Computed values

monoclinic HfO2 (P21/c), Lu on Hf's site next to interstitial Li, in its lowest form at each charge
functional: DD-r2SCAN
remark: not checked against measurements
relaxation volume (charge 0): 7.3 Å³
slope of the formation energy with tensile biaxial strain in the (001) plane (charge 0): -137 meV/%
slope of the formation energy with tensile strain under uniaxial stress along [100] (charge 0): -70 meV/%

GaN, B_Ga–Fe_Ga complex, ground-state configuration in each charge state
functional: HSE06 hybrid DFT
remark: not checked against measurements
relaxation volume (charge +1, Fermi level at the valence band top): -6.7 Å³
relaxation volume (charge +1, Fermi level at the conduction band bottom): -0.6 Å³
slope of the formation energy with tensile biaxial strain in the (001) plane (charge +1, Fermi level at the valence band top): 68 meV/%
slope of the formation energy with tensile strain under uniaxial stress along [100] (charge +1, Fermi level at the valence band top, minimum over orientations): -12 meV/%
slope of the formation energy with tensile strain under uniaxial stress along [100] (charge +1, Fermi level at the valence band top, maximum over orientations): 77 meV/%

4H-SiC (P63mc), Be on Si's site next to Mg on Si's site, in its lowest form at each charge
functional: HSE06 hybrid DFT
remark: the spin is unsure; not checked against measurements
relaxation volume (charge -1, Fermi level at the valence band top): 5.6 Å³
relaxation volume (charge -1, Fermi level at the conduction band bottom): 5.2 Å³
slope of the formation energy with tensile biaxial strain in the (001) plane (charge -1, Fermi level at the valence band top): -23 meV/%
slope of the formation energy with tensile strain under uniaxial stress along [100] (charge -1, Fermi level at the valence band top, minimum over orientations): -72 meV/%
slope of the formation energy with tensile strain under uniaxial stress along [100] (charge -1, Fermi level at the valence band top, maximum over orientations): 74 meV/%

anatase TiO₂, Beᵢ defect, at the global minimum of its migration energy profile
functional: HSE06 hybrid DFT
remark: not checked against measurements
relaxation volume (charge +2, Fermi level at the valence band top): 4.5 Å³
relaxation volume (charge +2, Fermi level at the conduction band bottom): 4.1 Å³

rutile GeO₂, Ga_Ge–V_O complex, ground-state configuration in each charge state
functional: HSE06 hybrid DFT
remark: not checked against measurements
relaxation volume (charge +1, Fermi level at the valence band top): 4.1 Å³
relaxation volume (charge +1, Fermi level at the conduction band bottom): 12.5 Å³
slope of the formation energy with tensile biaxial strain in the (001) plane (charge +1, Fermi level at the valence band top): -62 meV/%
slope of the formation energy with tensile strain under uniaxial stress along [100] (charge +1, Fermi level at the valence band top): -17 meV/%

MgO (Fm-3m), Li on Mg's site next to Li on Mg's site, in its lowest form at each charge
functional: DD-r2SCAN
remark: not checked against measurements
relaxation volume (charge 0): 1.6 Å³

beta-Ga2O3 (C2/m), In on Ga's site next to interstitial O, in its lowest form at each charge
functional: r2SCAN meta-GGA
remark: the pair may not be bound; not checked against measurements
relaxation volume (charge +1, Fermi level at the valence band top): 16.0 Å³
relaxation volume (charge +1, Fermi level at the conduction band bottom): 23.2 Å³

Ti₂AlC (#194), N bound to the C vacancy, N coordinated by 6 Ti
functional: r2SCAN meta-GGA
remark: rough, from a coarse k-mesh
relaxation volume: -4.1 Å³

cubic BN, Sᵢ defect, at the global minimum of its migration energy profile
functional: HSE06 hybrid DFT
remark: not checked against measurements
relaxation volume (charge 0): 19.5 Å³

θ-Al2O3 (C2/m), interstitial Sb, in the lowest form on its migration path
functional: HSE06 hybrid DFT
remark: not checked against measurements
relaxation volume (charge -1, Fermi level at the valence band top): 29.8 Å³
relaxation volume (charge -1, Fermi level at the conduction band bottom): 22.6 Å³

C (#227), Sn_C–V_C complex, ground-state configuration in each charge state
functional: r2SCAN meta-GGA
relaxation volume (charge 0): 10.5 Å³
slope of the formation energy with tensile biaxial strain in the (001) plane (charge 0): -529 meV/%
slope of the formation energy with tensile strain under uniaxial stress along [110] (charge 0, minimum over orientations): -401 meV/%
slope of the formation energy with tensile strain under uniaxial stress along [110] (charge 0, maximum over orientations): -121 meV/%

α-quartz SiO2 (P3221), C on O's site next to Sn on Si's site, in its lowest form at each charge
functional: r2SCAN meta-GGA
remark: the spin is unsure; not checked against measurements
relaxation volume (charge 0): 23.4 Å³
slope of the formation energy with tensile biaxial strain in the (001) plane (charge 0): -88 meV/%
slope of the formation energy with tensile strain under uniaxial stress along [100] (charge 0, minimum over orientations): -79 meV/%
slope of the formation energy with tensile strain under uniaxial stress along [100] (charge 0, maximum over orientations): -3 meV/%